Calculated properties

- monoclinic ordered Mg0.2Zn0.5Hg0.3S0.6Se0.4 (C2, monoclinic): HSE06 hybrid DFT energy of mixing from MgZn4S3Se2 and MgHg4S3Se2 in the I-4m2 structure 1.666 meV/atom